Computed values

quartz-type BPO4 (P3121), electrons | HSE06 + spin-orbit coupling | (S²σ/τ)_max at T = 300 K 3.0 ×10¹⁰ W/(m K² s) | (S²σ/τ)_max at T = 600 K 8.5 ×10¹⁰ W/(m K² s) | (S²σ/τ)_max at T = 900 K 15 ×10¹⁰ W/(m K² s)
Na2ZnSi2O6 (Fdd2), CB electrons | r²SCAN + spin-orbit coupling | (S²σ/τ)_max at T = 300 K 2.9 ×10¹⁰ W/(m K² s) | (S²σ/τ)_max at T = 600 K 8.0 ×10¹⁰ W/(m K² s) | (S²σ/τ)_max at T = 900 K 15 ×10¹⁰ W/(m K² s)